{"formula": "α-cristobalite SiO2(101) with 4.9 single Si-OH groups per nm²", "case": "reaction O-H* + HfCp2Me2 → O-Hf(C5H5)2Me* + CH4 (first ligand exchange), cell cross-section 1.63 nm² parallel to the surface", "xc": "transition-state theory on r2SCAN+rVV10", "remark": "this method missed its lab check on barriers", "lg(k/s⁻¹), adsorbed state → TS, at 100 °C": 7.9, "lg(k/s⁻¹), adsorbed state → TS, at 200 °C": 8.7, "lg(k/s⁻¹), adsorbed state → TS, at 300 °C": 9.2, "lg(k/s⁻¹), adsorbed state → TS, at 400 °C": 9.6}
{"formula": "Ge(100)-(2×1) bearing one H and one SH per dimer, with the SH groups lined up along one side of the row", "case": "etch step (*Ge)2(*GeH)Ge(SH) + HF(g) + HF(g) → (*Ge)2(*GeH)GeF + HF(g) + H2S(g) (HF replacing SH, with a second HF as the proton's relay), at a site where one Ge atom starts bonded to S at 2.26, Ge at 2.45, Ge at 2.46, Ge at 2.50 Å, 1.28 nm² cell", "xc": "transition-state theory on RPBE//r2SCAN+rVV10", "remark": "r2SCAN+rVV10 missed its lab check on barriers; the products lie above the transition state", "log10 of the rate coefficient in s⁻¹ for crossing the activation barrier from the adsorbed state, 25 °C": -2.4, "log10 of the rate coefficient in s⁻¹ for crossing the activation barrier from the adsorbed state, 250 °C": 3.7, "log10 of the rate coefficient in s⁻¹ for crossing the activation barrier from the adsorbed state, 600 °C": 7.0}
{"formula": "Si(100)-(2×1), with one OH and one H on each dimer, and every OH on the same side of the row", "case": "reaction O-H* + O-HfCl3* → (O)2HfCl2* + HCl (later ligand exchange; following O-H* + HfCl4 → O-HfCl3* + HCl; the grafted Hf is bonded to one O and one OH of the surface), 1.18 nm² cell", "xc": "transition-state theory on HSE06-D3(BJ)//r2SCAN+rVV10", "remark": "r2SCAN+rVV10 missed its lab check on barriers; the products lie above the transition state", "log10[k(100 °C)/s⁻¹]": 4.8, "log10[k(200 °C)/s⁻¹]": 6.4, "log10[k(300 °C)/s⁻¹]": 7.4, "log10[k(400 °C)/s⁻¹]": 8.2}
{"formula": "Si(110) surface covered with adsorbed hydrogen", "case": "reaction H* + H* → H2(g) (recombinative desorption) at two bonded surface atoms (Ge-H and Ge-H), cell cross-section 1.25 nm² parallel to the surface", "xc": "transition-state theory on r2SCAN+rVV10", "remark": "this method missed its lab check on barriers; a higher saddle may lie on the way; other bonds change too; the surface rearranged as it relaxed", "log10[k(400 °C)/s⁻¹]": -4.3, "log10[k(600 °C)/s⁻¹]": -0.1, "log10[k(800 °C)/s⁻¹]": 2.5, "log10[k(1000 °C)/s⁻¹]": 4.3}